DFT results

compound  case  theory  remark  lowest segregation energy relative to the same kind of site in bulk NiAl (negative if bound) [eV]
substitutional Co on the Al site of the Σ9(221)[1-10] symmetric tilt grain boundary in CsCl-type NiAl  1.35 solute atoms per nm²  DFT-PBEsol  not checked against measurements; a lower structure may exist  -0.29